Sr<sub>10</sub>(AsO<sub>4</sub>)<sub>6</sub>(O<sub>2</sub>) (P-3, no. 147), temperature: 300 / r2SCAN meta-GGA / r2SCAN Boltzmann-transport lattice thermal conductivity κ<sub>l</sub> along the best-conducting direction at 300 K 1.02 W/(m K) / κ<sub>L</sub> (avg., isotopically pure, 300 K, r2SCAN-BTE) 0.90 W/(m K) / fractional four-phonon contribution to the inverse lifetime of heat-carrying phonons at 300 K from Boltzmann transport theory at the r2SCAN level 34.0 % / phonon mean free path at which the normalized cumulative κ<sub>L</sub> reaches 0.5 (BTE with r2SCAN, T = 300 K) 7.3 nm / aa component of the lattice thermal conductivity tensor at 300 K (BTE with r2SCAN force constants) 0.84 W/(m K) / r2SCAN lattice thermal conductivity κ<sub>L</sub> in the b direction at 300 K from the phonon Boltzmann equation 0.84 W/(m K)